At the r2SCAN level, the orthorhombic NiVGe (100) surface (space group No. 62) (V termination above Ni) shows a Δz of surface V (positive away from the slab center) of -0.46 Å. At the HSE06 level, substitutional titanium on the yttrium site (TiY) in orthorhombic YF$_3$ (space group No. 62) (remark: further charges may be stable) shows a no-phonon line energy for electron trapping by the defect in charge state +1 of 6.07 eV, a Franck-Condon shift d$_{FC}$ for capture of an electron by a center of charge +1 of 1.92 eV, a ⟨ħω⟩ (e⁻ capture, initial q = +1) of 58 meV, a HR factor S, lower limit (e⁻ capture, charge state +1) of 33.0, a classical CC-diagram barrier to nonradiative electron trapping by a defect of charge +1 of 2.24 eV and a luminescence peak if a centre of charge +1 captures an electron radiatively of 4.14 eV. According to r2SCAN+rVV10 with HSE06 band edges, a strontium-site vacancy (VSr) in rhombohedral LaSrSbTe (space group No. 160) (at the allowed chemical potentials that minimize its formation energy) has an E$_{form}$ at the VBM (q = +4) of 2.69 eV, an E$_{form}$ at the VBM (q = +3) of 2.23 eV, an E$_{form}$ at the VBM (q = +2) of 1.93 eV, an E$_{form}$ at the VBM (q = +1) of 2.66 eV, an E$_{form}$ at the VBM (q = 0) of 2.98 eV and an E$_{form}$ at the VBM (q = -2) of 3.19 eV. According to HSE06, the rhombohedral CaSrTe$_2$ (10$\bar{1}$7) surface (space group No. 166) (half a layer of Ca termination above Te, from the bulk band edges) has an E$_{vac}$ − E$_{VBM}$ of 4.72 eV. According to r2SCAN+rVV10 with HSE06 band edges, substitutional lithium on the lead site (LiPb) in orthorhombic PbNa$_2$I$_4$ (space group No. 65) (at the allowed chemical potentials that minimize its formation energy) (remark: further charges may be stable) has a midgap formation energy of 0.49 eV. At the r2SCAN level, the (150) surface of Bi2OS2 (space group Cmc21) (ending in half a plane of O2S2 over Bi) shows a Δz of surface O (positive away from the slab center) of -0.35 Å and a Δz of surface S (positive away from the slab center) of -0.01 Å. At the r2SCAN+U level, the hexagonal InMnO$_3$ (10$\bar{1}$1) surface (space group No. 194) (half a layer of In termination above 2 O, from the bulk band edges) shows an E$_{vac}$ − E$_{VBM}$ of 4.73 eV. At the HSE06 level, the triclinic SnHf$_3$Sr$_4$O$_{12}$ (010) surface (space group No. 2) (2 O termination above SrO, from the bulk band edges) shows an E$_{vac}$ − E$_{VBM}$ of 7.32 eV. At the r2SCAN with HSE06 band edges level, a strontium-site vacancy (VSr) in palmierite-type Sr$_3$P$_2$O$_8$ (6c lattice site at (0, 0, 0.21) in reduced coordinates) (remark: further charges may be stable) shows a no-phonon line energy for electron trapping by the defect in charge state -1 of 5.76 eV, a Franck-Condon shift d$_{FC}$ for capture of an electron by a center of charge -1 of 1.76 eV, a ⟨ħω⟩ (e⁻ capture, initial q = -1) of 74 meV, a classical CC-diagram barrier to nonradiative electron trapping by a defect of charge -1 of 2.28 eV, a luminescence peak if a centre of charge -1 captures an electron radiatively of 4.00 eV and a luminescence band width at 300 K for capture of an electron by the defect with charge -1 of 0.90 eV. At the r2SCAN level, the (11-20) surface of CaPdPb (space group P-62m) (ending in Pd (out of 3 Pd) over 2 Pb) shows a WF of 4.26 eV. According to r2SCAN, dilute substitutional boron on the germanium site (BGe) in hexagonal Ti$_5$Ge$_3$ (space group No. 193) (remark: with a chemical potential of -1.94 eV for the replaced atom) has a ΔH$_{sol}$ (elemental solute reference) of -0.80 eV. At the r2SCAN level, the (001) surface of ThFe2Al10 (space group Cmcm) (ending in Al over Al and Fe2Al2) shows a WF of 4.22 eV. According to r2SCAN, the monoclinic CrNdOSe$_2$ (20$\bar{1}$) surface (space group No. 12) (Se termination above Nd and, on the other side, Se termination above Cr) has a mean surface excess energy per unit area of 0.72 J/m² and an average isotropic surface stress (positive = tensile) of 0.9 N/m. At the r2SCAN with HSE06 band edges level, a sulfur self-interstitial ($\mathrm{S_{i}}$) in orthorhombic NbCuS$_3$ (space group No. 62) (at the allowed chemical potentials that minimize its formation energy) (remark: further charges may be stable) shows an E$_{form}$ at the VBM (q = 0) of 1.56 eV. According to r2SCAN+rVV10, the (010) surface of K2SnCl6 (space group P21/c) (ending in Cl over Cl) has a calculated band gap energy at the crystal face of 3.08 eV. At the r2SCAN+rVV10 level, the (001) surface of PtBi2 (space group Pbca) (ending in Bi over Pt) shows a WF of 4.27 eV.